Calculated properties

With r2SCAN meta-GGA, we obtain for ZnCdBi4O12 (Pm) an energy of mixing from ZnBi2O6 and CdBi2O6 in the Pmn21 structure of 7.203 meV/atom.